Calculated properties

With optB88-vdW//r2SCAN+rVV10, we obtain for H2O adsorbed on a full inhibitor layer of pyridine (bound by pyridine → C5H4N* + ½ H2; 4.7 per nm²) on bare W(110) (1.48 nm² cell) (remark: r2SCAN+rVV10 missed its lab check on layers' densities and losses) a molecular adsorption energy (negative if bound) of -0.21 eV.

With HSE06-D3(BJ)//r2SCAN+rVV10, we obtain for bis(2,4-dimethylpentadienyl)ruthenium adsorbed on a full inhibitor layer of bis(dimethylamino)dimethylsilane (bound by SiMe2(NMe2)2 + H* → SiC4H12N* + C2H7N; 2.1 per nm²), less one molecule per cell, on a-SiO2 (4.1 OH/nm²) (1.45 nm² surface unit cell) (remark: not checked against measurements; one patch of a glass that a learned potential made; the reference layer relaxed to a lower form; the slab has a lower form) a molecular adsorption energy (negative if bound) of -0.86 eV.

With optB88-vdW//r2SCAN+rVV10, we obtain for (benzene)(1,3-cyclohexadiene)ruthenium adsorbed on a full inhibitor layer of butanethiol (bound by BuSH → C4H9S* + ½ H2; 5.7 per nm²), less one molecule per cell, on bare Ru(0001) (1.57 nm² cell) (remark: not checked against measurements) a molecular adsorption energy (negative if bound) of -0.85 eV.

With optB88-vdW//r2SCAN+rVV10, we obtain for B2H6 adsorbed on a-Si3N4 with an areal density of 4.3 per nm² for NH2 and 4.3 per nm² for NH (1.16 nm² surface unit cell) (remark: not checked against measurements; one patch of a glass that a learned potential made; the slab has a lower form) a molecular adsorption energy (negative if bound) of -0.48 eV.